We ran PBEsol on neutral Sn_i in Sn4Ni2Pd (#166) (28-atom supercell) and found that its DOS within ~0.4 eV of EF is 0.359 states/eV per atom. We ran rev-vdW-DF2 on a neutral Mg vacancy (next to 1 Ir, 3 Mg and 3 Pd) in Mg6IrPd2 (P-3m1) (36-atom cell) and found that its DOS within ~0.4 eV of EF is 0.385 states/eV per atom. We ran PBEsol on Ga2Cu3Y (#194) and found that its DOS within ~0.4 eV of EF is 0.438 states/eV per atom. We ran BEEF-vdW on neutral V_Hf in Ni3HfGe2 (#194) (36-atom supercell) and found that its DOS within ~0.4 eV of EF is 0.594 states/eV per atom. When Zn2ScGe (#123) is calculated with LDA, the DOS within ~0.4 eV of EF is 0.314 states/eV per atom. When C54 TiSi2 is calculated with rSCAN, the DOS within ~0.4 eV of EF is 0.339 states/eV per atom. When Sb substituting for Ti in Ti2AlN (P63/mmc) (1 in 16) is calculated with HSE06, the DOS within ~0.4 eV of EF is 0.334 states/eV per atom. When NiPd2Fe4Mn (#123) is calculated with r2SCAN, the DOS within ~0.4 eV of EF is 0.597 states/eV per atom, the spin polarization around the Fermi energy is -48.14 % and the highest spin moment of any atom is 3.401 Bohr magnetons. We ran HSE06 on In_Zn in ZnAg5Sb (#123) (dopant: In, 25%) (remark: doubtful) and found that its DOS within ~0.4 eV of EF is 0.304 states/eV per atom. When F substituting for O in LaRu4Cu3O12 (Im-3) (1 in 24) is calculated with SG4, the DOS within ~0.4 eV of EF is 0.787 states/eV per atom. We ran EV93 on infinite-layer CuSrO2 (#123) and found that its DOS within ~0.4 eV of EF is 0.193 states/eV per atom. We ran LDA on Sc3Y3AsS5 (#8) and found that its DOS within ~0.4 eV of EF is 0.483 states/eV per atom.